Computed values

Within HSE06 hybrid DFT, Cl2 Cs1 In1 in C2/c, No. 15 is found to have a theoretical smallest direct gap of 3.229 eV.
TiTeH2 in Cm was studied in MS-PBEl, where its density of states within about 0.4 eV of the Fermi level equals 0.266 states/eV per atom.
Sc2HfIn3 in P4/mmm was studied in HSE06 hybrid DFT, where its volume equals 21.9 Å³/atom.
Au1 Cl2 H1 Rb4 in P2/m, No. 10 (on the lattice of Cs4AuHCl2) was studied in r2SCAN meta-GGA (remark: without LO-TO splitting), where its highest zone-center phonon equals 330 cm-1.